First-principles data

Task: estimate the r2SCAN+SOC result for the (001) surface of Zr2IrP [P21/m] (7.1 Å film) (remark: doubtful: it includes the strain energy of another functional's geometry).
Answer: surface energy γ 1.8 J/m^2

Q: What does r2SCAN give for tetragonal Al2 Ni1 Ru2 Ti1 [No. 99]?
A: The average volume per atom is 13 Å3/atom.

Q: What does r2SCAN give for the (010) surface of CsPbAs [R3m] (6.5 Å film)?
A: The surface energy γ is 0.3 J/m^2.

Q: What does r2SCAN give for a bismuth atom occupying a palladium lattice site (BiPd) (site 3 of 4) in keithconnite (Pd20Te7) (1 of 20 replaced)?
A: The length of lattice vector a is 12.06 Å, the lattice constant c is 11.11 Å, the mean dopant–neighbour distance over the 10 closest atoms is 3.052 Å and the relative change in volume per atom is 3.806 %.

Task: estimate the PBEsol result for NbMoCr3C2 [Cm].
Answer: bulk modulus B 308 GPa

Task: estimate the LDA result for Mo substituting for Ti in Ti2ZnN [P63/mmc] (1 in 16).
Answer: density of states N(E) averaged over approximately EF ± 0.4 eV 0.553 states/eV per atom

Task: estimate the HSE06 result for Tl substituting for Pb (3-fold site) in Pb3O4 [P42/mbc] (1 in 12).
Answer: substitution energy 1.9 eV

Task: estimate the mBEEF result for the (110) surface of Ca4PdAg [P4/mcc] (10.4 Å film).
Answer: vacuum work function 2.9 eV

Q: What does PET-OMAD-S (machine-learned potential) give for CaAgAuSiS4 [C2] (remark: doubtful: it relaxed to a cell whose proportions differ from the given one's by over 8%)?
A: The enthalpy of mixing ΔH_mix from the I222 end members CaAu2SiS4 and CaAg2SiS4 is 4.485 meV per atom.

Q: What does r2SCAN give for a sheet of Re1 S4 Zr1?
A: The length of lattice vector a is 6.778 Å, the cell parameter along the b axis is 11.96 Å and the thickness between the outermost atoms is 3.235 Å.

Task: estimate the r2SCAN result for the (100) surface of Pt2Ni5 [C2/m] (11.9 Å film).
Answer: vacuum work function 4.8 eV

Q: What does PBEsol give for a (110) film of AuAg4 (about 9 Å thick ({210} on the underlying cubic axes))?
A: The density of states N(E) averaged over approximately EF ± 0.2 eV is 0.314 states/eV per atom.